{"compound": "rhombohedral AgSn2TeSe3", "space_group": "No. 166", "system": "neutral Se-on-Ag antisite defect, simulation box of 28 atoms", "method": "OFR2", "density of states within about 0.4 eV of the Fermi energy [states/eV per atom]": 0.364}
{"compound": "trigonal CoAg", "space_group": "No. 164", "system": "(10-10) surface, slab thickness = 7.0 Å", "method": "HSE06 hybrid DFT", "density of states within about 0.2 eV of the Fermi energy [states/eV per atom]": 0.293, "spin polarization P close to the Fermi level [%]": -10.62, "maximum spin magnetic moment on a single atom [Bohr magnetons]": 2.084}